DFT results

r2SCAN run on Hf2Fe3Zn intermetallic in P63/mmc finished: Hf-projected spin moment magnitude from a calculation with spin-orbit coupling = 0.21 μB, Fe-projected spin moment magnitude from a calculation with spin-orbit coupling = 2.37 μB
HSE06 run on copper antimony disulfide in P-1 finished: calculated smallest direct gap = 1.29 eV, calculated electronic band gap Eg with SOC included = 1.20 eV, calculated min. direct gap (incl. SOC) = 1.27 eV; vs lab value: CuSbS2 (Pnma): band gap 1.5 eV (approximate); CuSbS2 (phase not stated): smallest direct gap 1.69 eV (4 K, optical absorption)
r2SCAN run on PtCrSnO6 in P42nm finished: in-plane (ab) electron effective mass = 4.1 m0, conduction-band effective mass along c = 6.4 m0
r2SCAN run on SrCaZnP2 (strontium calcium zinc phosphide) in Cmc21 finished: bulk modulus = 55 GPa
r2SCAN run on FeNi2Ir3 intermetallic in C2/m finished: density of states at the Fermi level = 0.93 per eV per atom
r²SCAN+rVV10 run on Sr3Sc2O5Br2 in I4/mmm finished: bulk modulus = 65 GPa
r2SCAN run on Ta4Nb2W5 in P-1 finished: principal EFG component Vzz at the Nb site = -2.77 ×10²¹ V/m², η of the EFG at Nb = 0.88, Nb quadrupolar coupling constant CQ (absolute value) = 21.4 MHz, maximum niobium nuclear quadrupole resonance (NQR) frequency = 3.33 MHz
r²SCAN+U run on Ba3MgNp2O9 (barium magnesium neptunium oxide) in C2 finished: mean Bader basin volume V_Bader of Ba = 23.3 Å3, mean Bader basin volume V_Bader of Mg = 4.8 Å3, mean Bader basin volume V_Bader of Np = 14.4 Å3, mean Bader basin volume V_Bader of O = 14.3 Å3
r2SCAN run on La2MgIr4Sb3 (lanthanum magnesium iridium antimonide) in P-4m2 finished: number of 5d electrons per lanthanum atom in filled states = 2.2, centroid of the occupied La 5d PDOS (EF = 0) = -2.79 eV, number of 4f electrons per lanthanum atom in filled states = 0.2, centroid of the occupied La 4f PDOS (EF = 0) = -1.92 eV, number of 5d electrons per iridium atom in filled states = 8.3, centroid of the occupied Ir 5d PDOS (EF = 0) = -2.89 eV
r²SCAN shifted to the HSE06 gap run on CsK2CoO2 (cesium potassium cobalt oxide) in I4/mmm finished: zero-frequency electronic refractive index = 1.92, high-frequency dielectric constant = 3.68, 589 nm refractive index = 2.04, double refraction at long wavelengths = 0.140, birefringence Δn at 589 nm = 0.249, direct absorption onset at α = 1 μm⁻¹ = 2.67 eV
r²SCAN+U shifted to the HSE06 gap run on RbCuFeP2O8 in P21/c finished: index of refraction at 589 nm along a principal axis tilted 8° from a = 1.71, index of refraction for b-polarized light (589 nm) = 1.77, refractive index at 589 nm nearly normal to the ab plane = 1.81
r2SCAN run on ordered Zr0.5Ti0.5O2 in P21212 finished: hole effective mass along a = 2.0 m0, effective mass of holes in the b direction = 3.5 m0, c-axis hole effective mass = 5.6 m0
r²SCAN+rVV10 run on K2TiI4Cl2 in C2/m finished: formation energy per atom = -1.53 eV per atom
r2SCAN run on La2Ca3Sb3O14 in C2/m finished: shear modulus = 78.5 GPa, elastic modulus = 199 GPa, Poisson's ratio (μ) = 0.26, crystallographic density Dx = 5.44 g/cc, bulk modulus (K) = 140 GPa, universal anisotropy = 0.12
r²SCAN+U+rVV10 run on CdMn2SnCl8 (cadmium manganese tin chloride) in P2/m finished: hole effective mass along [10−1] = 0.72 m0, effective mass of holes in the b direction = 1.6 m0, m*h (4° off [101]) = 5.1 m0
r2SCAN run on Mo2MnB2 in P4/mbm finished: principal EFG component Vzz at the Mo site = 1.37 ×10²¹ V/m², η of the EFG at Mo = 0.60, Mo quadrupolar coupling constant CQ (absolute value) = 0.730 MHz, maximum molybdenum nuclear quadrupole resonance (NQR) frequency = 0.207 MHz, principal EFG component Vzz at the Mn site = -2.23 ×10²¹ V/m², η of the EFG at Mn = 0.44
r2SCAN run on LaMg2Ni2 in C2/m finished: stiffness coefficient c11 = 99.4 GPa, stiffness coefficient c12 = 54.9 GPa, stiffness coefficient c13 = 36.2 GPa, stiffness coefficient c22 = 73.1 GPa, stiffness coefficient c23 = 45.0 GPa, stiffness coefficient c33 = 105 GPa
r2SCAN run on PbRh3O6 (lead rhodium oxide) in Cmmm finished: total magnetic moment per atom = 0.03 μ_B/atom
r²SCAN+rVV10 shifted to the HSE06 gap run on C5H6O2 in P212121 finished: zero-frequency electronic refractive index = 1.74, high-frequency dielectric constant = 3.02, 589 nm refractive index = 1.79, double refraction at long wavelengths = 0.183, birefringence Δn at 589 nm = 0.231, Abbe number = 19
HSE06 run on VRbSbI6 in P312 finished: largest unsigned sphere-projected magnetic moment among vanadium sites = 2.69 μB
r2SCAN run on V6CrSi (vanadium chromium silicide) in Amm2 finished: principal EFG component Vzz at the Cr site = -2.82 ×10²¹ V/m², η of the EFG at Cr = 0.13, Cr quadrupolar coupling constant CQ (absolute value) = 10.2 MHz, maximum chromium nuclear quadrupole resonance (NQR) frequency = 5.13 MHz, principal EFG component Vzz at the Si site = -0.71 ×10²¹ V/m², η of the EFG at Si = 0.48
r2SCAN run on CrPd15Cu4 in P4/mmm finished: formation energy per atom = -0.08 eV per atom
r2SCAN run on FeCsIO6 in P312 finished: O quadrupolar coupling constant CQ (absolute value) = 7.98 MHz, maximum oxygen nuclear quadrupole resonance (NQR) frequency = 2.33 MHz
r2SCAN run on BiPtO3 (bismuth platinum oxide) in P21/m finished: bulk modulus = 151 GPa